Compound & Space group & Functional & Remark & Result \\
\hline
PrRhSi & P4/nmm & PET-OMat-S (machine-learned potential) & - & mean atomic volume 21 Å³/atom \\
GaSiO3 & P-31m & LAK & doubtful: the cell may not be fully relaxed & calculated Eg (direct) 4.635 eV \\